amorphous In-Ga oxide (In:Ga = 3:1), O atom (of a hydroxyl; neighbours Ga at 2.03 Å (which has 6 O), In at 2.29 Å (6 O), In at 2.32 Å (4 O); H at 0.966 Å; 0.97 Å from the defect) at interstitial H (charge -1; as a hydroxyl; nearest metals In at 2.6 Å, Ga at 2.6 Å, In at 2.8 Å, In at 2.8 Å and In at 3.1 Å) | LAK ΔSCF on r2SCAN geometries (remark: a learned potential made the glass; it may ionize in a larger cell; metals trap two of the electrons, and in HSE06 such forms are almost never as stable as charge +1; includes a lasting rearrangement of the glass; without the cell's charged background, about 0.2 eV higher per unit of positive charge) | ΔEB(O 1s) with respect to the pristine-film O average 1.31 eV
the gas-phase dissociative electron attachment e⁻ + InMeF → InF⁻ + CH3 | ωB97M-V//ωB97X-D3(BJ) (remark: not checked against measurements) | 0 K thermochemical limit for the reaction 0.32 eV
O vacancy near the interface of m-HfO2(001) on a-SiO2, 0.6 Å into the amorphous SiO2 from interface 1, total charge 0, reaction: the O vacancy + H2 → 2 H on its cations | r²SCAN (remark: one path at one site in one model; a lower spin state wasn't relaxed; not checked against measurements) | transition-state energy relative to the isolated neutral site and gas-phase H2 2.02 eV
pair of neutral Mg and Kr atoms in vacuum, ΔE = E_pair − ΣE_atom, lowest electronic state identified | scalar-relativistic ωB97M-V (remark: not checked against measurements) | V(r = 1.1 Å) 62.70 eV | V(r = 1.2 Å) 44.82 eV | V(r = 1.3 Å) 31.92 eV | V(r = 1.4 Å) 22.62 eV | V(r = 1.5 Å) 16.02 eV | V(r = 1.6 Å) 11.38 eV
perovskite SrTiO3 with 2 substitutional Y_Sr and 1 V_Sr in 4 formula units, lowest-energy config. found, stress = 0, SG Pm, pseudocubic a ≤ b ≤ c, single domain, 0 K, const. strain | LDA (remark: the same calculation in r2SCAN+rVV10 missed its lab check; the cell is polar, so this may be a frozen ferroelectric's response; omits the quantum motion that keeps real SrTiO3 non-polar) | dielectric constant along c between fields of ±1 MV/cm 65.8 | c-axis induced polarization at E = 1 MV/cm 5.74 μC/cm2 | stored energy density ∫E dP from 0 to 1 MV/cm along c 2.82 J/cm³
amorphous indium gallium zinc oxide with an atomic ratio of In:Ga:Zn = 5:1:3, Ga atom (with a share of the trapped electrons; neighbours O at 1.86, 1.91 and 1.94 Å; nearest metal Zn at 2.38 Å; 1.71 Å from the defect) at an O vacancy (charge 0; the missing O was bonded to 2 In, 1 Ga and 1 Zn; nearest metals Ga at 1.7 Å, Zn at 1.7 Å, In at 2.5 Å, In at 3.0 Å and Ga at 3.5 Å) | HSE06 ΔSCF on r2SCAN geometries (remark: not checked against measurements; a learned potential made the glass) | ΔEB(Ga 2p) with respect to the pristine-film Ga average -0.85 eV
reaction in which HF in water splits the Si–N bond of Si(OH)-NH at one vertex of a Si4(NH)6 cage mimicking silicon nitride (all other vertices bearing H), 3 additional explicit H₂O, etchant at 1 mol L⁻¹, associative reaction path | PBE0-D3(BJ)/SMD//B3LYP-D4 (remark: this method missed its lab check; ωB97M-V's Si-N barriers are far below those from measured etch rates) | Gibbs free energy barrier at 25 °C (largest rise from the reactants or any preceding minimum) 25.3 kJ mol⁻¹ | common logarithm of the transition-state theory (TST) rate per bond per second in 1 molar etchant at 25 °C 8.4
IrPdB [Fdd2], at the r2SCAN equilibrium geometry, lattice constants ordered c < a < b | HSE06 + Boltzmann transport with a constant mean free path (remark: the same calculation in r2SCAN missed its lab check) | apparent Hall density at T = 295 K based on the magnitude of the average RH 3.12 ×10²² cm⁻³ | μH/λ at 295 K (mean free path λ in nm) 1.10 cm² V⁻¹ s⁻¹
(010)-oriented freestanding β-Ga2O3 (C2/m) film 3 cation layers thick, indices based on a 12.2 × 3.0 × 5.8 Å unit cell, bare surfaces | r2SCAN+rVV10 (remark: not checked against measurements; the film left that phase as it relaxed, and what it became depends on the search) | average Bader charge per cation in cation layer 1 from each surface, both sides averaged 1.89 e | average Bader charge per cation in cation layer 2 from each surface, both sides averaged 1.92 e
the reaction Ti(N(CH3)2)2Cl2* + H* → Ti(N(CH3)2)Cl2* + HN(CH3)2* on Al-terminated Al3Ti(110) | harmonic transition-state theory on RPBE//rev-vdW-DF2 | log10 k_fwd (s⁻¹ per site, unit coverages) at 200 °C 4.0 | log10 k_fwd (s⁻¹ per site, unit coverages) at 300 °C 5.9 | log10 k_fwd (s⁻¹ per site, unit coverages) at 400 °C 7.3 | log10(k_rev/s⁻¹) at 300 °C, per site at unit coverages -0.3
4H-SiC (space group P6₃mc) in which Sb replaces 2.78% of the Si atoms (1.3×10²¹ cm⁻³), periodically repeated neutral dopants, k site coordinated by 4 C, r2SCAN lattice constants of the pristine host, site symmetry 3m, no SOC | HSE06 on r2SCAN geometries (remark: this method missed its lab check; another form is close in energy, and other methods may prefer it) | height of the Fermi level above the valence band top 3.434 eV | electron optical effective mass 0.432 m_e | bare plasma frequency ωp 2.07 eV
ScSi [Cmcm], off-center substitutional Cl at the Si site | RPBE + defect scattering theory (remark: not checked against measurements) | Tr(Δρ0)/(3c) (c → 0) 34.1 μΩ cm per at.%